Calculated properties

Ho-substituted m-phase ZrO2 (P21/c) with a Ho cation fraction of 12.5% and a compensating O-vacancy fraction of 3.12% (cell and ions relaxed to zero stress, single Zr28Ho4O62 SQS cell) was studied in DFT-LDA (remark: not checked against measurements), where its shortest lattice parameter of the pseudocubic cell equals 5.133 Å, its intermediate pseudocubic lattice constant equals 5.187 Å and its long-axis lattice parameter of the pseudocubic cell equals 5.273 Å. Within GGA-PBEsol, antipolar orthorhombic (Pbca) HfO2 with Al on 12.5% of the cation sites and compensating vacancies on 3.12% of the O sites (clamped to the polar phase's (111) plane at 0% biaxial strain, in its own lowest orientation, one quasi-random Hf28Al4O62 cell) (remark: not checked against measurements) is found to have a shortest lattice parameter of the pseudocubic cell of 4.966 Å, an intermediate pseudocubic lattice constant of 5.019 Å and a long-axis lattice parameter of the pseudocubic cell of 5.203 Å. Y-doped polar orthorhombic HfO2 (Pca2₁) with Y on 6.25% of cation sites and charge-compensating vacancies on 1.56% of O sites (coherent with the (001) plane of the polar phase at +3% biaxial strain, in its own most stable orientation, one SQS supercell (Hf30Y2O63)) was studied in r²SCAN (remark: not checked against measurements), where its shortest lattice parameter of the pseudocubic cell equals 4.974 Å, its intermediate pseudocubic lattice constant equals 5.197 Å and its long-axis lattice parameter of the pseudocubic cell equals 5.419 Å. Within DFT-LDA, antipolar orthorhombic Pbca HfO2 with cation fractions of 6.25% aluminum and 6.25% vanadium (cell and ions relaxed to zero stress, single Hf28Al2V2O64 SQS cell) (remark: not checked against measurements) is found to have a shortest lattice parameter of the pseudocubic cell of 4.900 Å, an intermediate pseudocubic lattice constant of 4.971 Å and a long-axis lattice parameter of the pseudocubic cell of 5.131 Å. magnesium and niobium co-doped tetragonal-phase ZrO2 (P42/nmc), at 6.25% and 12.5% of cation sites, respectively (cell and ions relaxed to zero stress, single Zr26Nb4Mg2O64 SQS cell) was studied in r²SCAN (remark: not checked against measurements), where its shortest lattice parameter of the pseudocubic cell equals 5.065 Å, its intermediate pseudocubic lattice constant equals 5.076 Å and its long-axis lattice parameter of the pseudocubic cell equals 5.235 Å. Within DFT-LDA, La,Nb-codoped polar orthorhombic HfO2 (Pca2₁) with 6.25% La and 6.25% Nb on the cation sites (coherent with the (001) plane of the polar phase at 0% biaxial strain, in its own most stable orientation, one SQS supercell (Hf28La2Nb2O64)) (remark: not checked against measurements) is found to have a shortest lattice parameter of the pseudocubic cell of 5.017 Å, an intermediate pseudocubic lattice constant of 5.034 Å and a long-axis lattice parameter of the pseudocubic cell of 5.203 Å. Within r²SCAN, Ce-substituted Pbca HfO2 (antipolar orthorhombic), Ce/(all cations) = 6.25% (coherent with the (001) plane of the polar phase at +1% biaxial strain, in its own most stable orientation, one SQS supercell (Hf30Ce2O64)) (remark: not checked against measurements) is found to have a shortest lattice parameter of the pseudocubic cell of 5.000 Å, an intermediate pseudocubic lattice constant of 5.109 Å and a long-axis lattice parameter of the pseudocubic cell of 5.321 Å.